DFT results

Crystal & Space group & Theory & Atomic volume [Å3/atom] \\
\hline
Ca3Pd2Zn2P4 & P-3m1 & r2SCAN & 19.5 \\
CsPa$_2$Cl$_8$ & P$\bar{1}$, no. 2 & r2SCAN+rVV10 & 31.7 \\